DFT results

triclinic BaV$_3$(BO$_3$)$_4$ [P1] was studied in PBEsol+U, where its strongest infrared line equals 1059 cm-1, its strongest infrared line's intensity equals 3861 km/mol, its total infrared intensity equals 26285 km/mol and its highest polar longitudinal frequency equals 1365 cm-1. monoclinic PdTeO$_3$ [P2$_1$/m] was studied in r2SCAN+rVV10 and r2SCAN, where its strongest infrared line equals 581 cm-1, its strongest infrared line's intensity equals 627 km/mol, its total infrared intensity equals 2598 km/mol and its highest polar longitudinal frequency equals 728 cm-1.